Computed values

rhombohedral Ca2InMg3 (No. 166) by DFT (r2SCAN) => ⟨q_Bader⟩(Ca) 1.27 e, ⟨q_Bader⟩(In) -2.64 e
orthorhombic B4Ta3W3 (No. 38) by DFT (r2SCAN) => ⟨q_Bader⟩(Ta) 1.34 e, ⟨q_Bader⟩(W) 0.29 e, ⟨q_Bader⟩(B) -1.22 e
Ag3In2GaSe6 (C2) by r²SCAN+rVV10 => ⟨q_Bader⟩(Ag) 0.33 e, ⟨q_Bader⟩(In) 1.14 e, ⟨q_Bader⟩(Ga) 1.09 e, ⟨q_Bader⟩(Se) -0.73 e
tetragonal Ge4La2Pt3Y (No. 115) by DFT (r2SCAN) => ⟨q_Bader⟩(La) 1.61 e, ⟨q_Bader⟩(Y) 1.66 e, ⟨q_Bader⟩(Pt) -1.31 e, ⟨q_Bader⟩(Ge) -0.24 e
orthorhombic CuRu2Y6 (No. 71) by DFT (r2SCAN) => ⟨q_Bader⟩(Y) 1.14 e, ⟨q_Bader⟩(Ru) -2.43 e, ⟨q_Bader⟩(Cu) -1.96 e
cubic Ac2O7Pa2 (No. 227) by DFT (r2SCAN) => ⟨q_Bader⟩(Ac) 2.27 e, ⟨q_Bader⟩(Pa) 2.55 e, ⟨q_Bader⟩(O) -1.37 e
Cs2Ag2MgBr6 (R-3m) by r²SCAN+rVV10 => ⟨q_Bader⟩(Cs) 0.87 e, ⟨q_Bader⟩(Ag) 0.43 e, ⟨q_Bader⟩(Mg) 1.71 e, ⟨q_Bader⟩(Br) -0.72 e
MoNiIr (P21/m) by DFT (r2SCAN) => ⟨q_Bader⟩(Mo) 0.86 e, ⟨q_Bader⟩(Ni) -0.09 e, ⟨q_Bader⟩(Ir) -0.77 e
tetragonal LuNi4P2 (No. 136) by DFT (r2SCAN) => ⟨q_Bader⟩(Lu) 1.71 e, ⟨q_Bader⟩(Ni) -0.02 e, ⟨q_Bader⟩(P) -0.82 e
Ta4FeB (P4/mcc) by DFT (r2SCAN) => ⟨q_Bader⟩(Ta) 0.65 e, ⟨q_Bader⟩(Fe) -1.06 e, ⟨q_Bader⟩(B) -1.55 e
HfMnSi (Pnma) by DFT (r2SCAN) => ⟨q_Bader⟩(Hf) 1.45 e, ⟨q_Bader⟩(Mn) 0.05 e, ⟨q_Bader⟩(Si) -1.50 e
monoclinic Ag2Ba3S4 (No. 12) by r²SCAN+rVV10 => ⟨q_Bader⟩(Ag) 0.28 e, ⟨q_Bader⟩(Ba) 1.45 e, ⟨q_Bader⟩(S) -1.23 e